Computed values

[r2SCAN] Cu at the symmetric tilt GB in hcp Ru with boundary plane (11-22) and tilt axis [1-100], 1.06 solute atoms/nm² (remark: this method missed its lab check): segregation energy from its most stable site in bulk Ru (negative if bound) (most stable site) = -0.25 eV